DFT results

HSE06-D3(BJ)//r²SCAN+rVV10 with a ωB97M-V cluster correction run on (101) face of α-cristobalite (SiO2) bearing 4.9 single silanols (≡Si–OH) per square nanometre, reaction O-Si(NMe2)3* + H2O → O-Si(NMe2)2(OH)* + HNMe2 (co-reactant's ligand exchange; following O-H* + Si(NMe2)4 → O-Si(NMe2)3* + HNMe2; the grafted Si is bonded to one O of the surface), simulation cell of area 1.63 nm² (remark: r2SCAN+rVV10 missed its lab check on barriers) finished: reaction barrier with respect to the adsorbed initial state = 1.29 eV, ΔE_TS (vs. separated reactants) = 0.62 eV, ΔE‡_rev (adsorbed products → TS) = 1.44 eV